We ran SCAN+rVV10 on MgCdSc8Zr2 (I4/mmm) (-0.8% biaxial strain in the (110) plane) and found that its calculated bandgap is 0.0 eV. We ran HISS on InSH (P-6m2) (on the lattice of LaSH) and found that its calculated bandgap is 0.0 eV. When CuGaW4 (I422) is calculated with DFT (PBEsol), the calculated bandgap is 0.0 eV. When GeTiV (P4/nmm) is calculated with r²SCAN+rVV10, the calculated bandgap is 0.0 eV. We ran r2SCAN meta-GGA on AuCoIn4 (P4/mmm) and found that its calculated bandgap is 0.0 eV. When Ca2LaO6Ta (R-3) is calculated with HSE06 hybrid DFT, the calculated bandgap is 5.4 eV. We ran HISS on B4Rh2Ta (Immm) (+1.5% uniaxial strain along [001], other dimensions held) and found that its calculated bandgap is 0.0 eV. When MnPtO3 (R-3) is calculated with DFT (PBEsol), the calculated bandgap is 0.6 eV. We ran DD-PBE0 on ordered Al2CS0.5Se0.5 (I-4) (+1.8% shear strain between [100] and [001]) and found that its calculated bandgap is 2.4 eV. We ran HSE06 hybrid DFT on AuBiCa2 (Immm) (remark: doubtful: the k-points may have missed a band edge, or a crossing of bands) and found that its calculated bandgap is 0.0 eV. We ran TPSSh on CuAuZnGeSe4 (I-4) and found that its calculated bandgap is 0.4 eV. When ordered Sc0.5In0.5N (I41/amd) (+0.75% biaxial strain in the (001) plane) is calculated with MN15, the calculated bandgap is 4.0 eV. When ordered NaBeAs0.25P0.75 (I4mm) (at 3 GPa) is calculated with HSEsol, the calculated bandgap is 2.1 eV. When ordered Ta1.5Nb1.5Ir (Pmm2) is calculated with OFR2, the calculated bandgap is 0.0 eV. When AlRh3 (I4/mmm) is calculated with r2SCAN meta-GGA, the calculated bandgap is 0.0 eV. We ran HSE06 hybrid DFT on B2Ca2MgO6 (C2/m) and found that its calculated bandgap is 6.3 eV. When ordered In0.8Al0.2P0.8Sb0.2 (R3m) is calculated with AM05 (remark: doubtful: the gap is so narrow that the bands may be crossed or inverted), the calculated bandgap is 0.1 eV. When InGaTe2 (P4/mmm) is calculated with HSE06 hybrid DFT, the calculated bandgap is 0.0 eV. When CHf2N3Zr2 (Pmm2) is calculated with OFR2, the calculated bandgap is 0.0 eV. We ran HSE06 hybrid DFT on CaO8Zn7 (P3m1) and found that its calculated bandgap is 2.8 eV. We ran LDA (VWN) on ordered YGa1.5Al1.5 (Pmmm) and found that its calculated bandgap is 0.0 eV. We ran GW (G₀W₀@r²SCAN) on Al2N4SnZn (Pm) and found that its calculated bandgap is 2.4 eV. When ordered NaLaSe0.5S1.5 (Cm) is calculated with r²SCAN+D3(BJ)-ATM, the calculated bandgap is 2.8 eV. We ran Hartree-Fock on KIrF6 (R-3m) and found that its calculated bandgap is 12.6 eV. We ran HSE06+D3 on Li2YScI8 (C2/m) and found that its calculated bandgap is 2.9 eV. When AlCTa2 MAX phase (P63/mmc) (-1% biaxial strain in the (11-20) plane) is calculated with HSE06 hybrid DFT, the calculated bandgap is 0.0 eV. In experiments on unstrained AlCTa2 (211 MAX phase, P63/mmc), the band gap is 0 eV (a metal, no gap). We ran M06-SX on BiMoN3 (Cmcm) and found that its calculated bandgap is 1.3 eV. We ran PBEsol+SOC on Cl6SrTh (R-3) and found that its calculated bandgap is 4.5 eV. We ran GW (G₀W₀@r²SCAN) on Cd6MgSe5Te2 (R3m) and found that its calculated bandgap is 1.1 eV. We ran HSE06 hybrid DFT on GeSSn2Te2 (P3m1) (at 4 GPa) and found that its calculated bandgap is 0.3 eV. When FeCoGa2 (C2/m) is calculated with DFT (PBEsol), the calculated bandgap is 0.0 eV. When wurtzite CdS (P63mc) is calculated with HSE06 hybrid DFT, the calculated bandgap is 2.3 eV. In experiments on CdS (P63mc), the band gap is 2.4 eV (295 K).